Computed values

HSE06 predicts that C4H3KN2O2S (space group P2/c) has a calculated smallest direct gap of 4.13 eV and a calculated energy gap including spin-orbit interaction of 4.13 eV.
HSE06 predicts that WAl2Sr3O9 (space group P-3m1) has a calculated smallest direct gap of 3.58 eV, a calculated energy gap including spin-orbit interaction of 3.39 eV and a calculated lowest direct bandgap including spin-orbit interaction of 3.48 eV.
HSE06 predicts that Bi3Mg2Sr2 (space group C2/m) has a calculated smallest direct gap of 0.56 eV, a calculated energy gap including spin-orbit interaction of 0.12 eV and a calculated lowest direct bandgap including spin-orbit interaction of 0.12 eV.
HSE06 predicts that BiGd3O7 (space group P-1) has a calculated smallest direct gap of 2.96 eV and a calculated energy gap including spin-orbit interaction of 2.89 eV.